Calculated properties

With rev-vdW-DF2, we obtain for the band of the Hf-N stretch of N bonded to two C and Hf (mixed with the rock of CH3 bonded to N; 2 modes per cell) at the reacting site after the step Si-H* + HfCp(NMe2)3 → Si-Hf(C5H5)(NMe2)2* + HNMe2 on H-terminated Si(100)-(2×1) (one H per dimer atom) (1.2 nm² surface cell) (remark: the product may have lower forms) a mean length of the stretching bonds of 2.027 Å.
With r2SCAN+rVV10, we obtain for the band of the C-H stretch of CH bonded to two C and Hf (5 modes per cell) at the reacting site after the step O-H* + HfCp(NMe2)3 → O-Hf(C5H5)(NMe2)2* + HNMe2 on α-cristobalite SiO2(101) slab bearing 4.9 single silanols (≡Si-OH) per square nanometer of surface (1.6 nm² surface cell) (remark: the product may have lower forms) a mean length of the stretching bonds of 1.081 Å and a Cartesian force constant between the bond's two atoms (along the bond) of 33.6 eV/Å².